Calculated properties

We ran DFT-LDA on WRu3 [#10] (keeping the WMo3 lattice) and found that its calculated band gap is 0.00 eV. We ran DFT-LDA on CoNiGe2 [#31] ([001]–[010] shear strain: +2.25%) and found that its calculated band gap is 0.00 eV.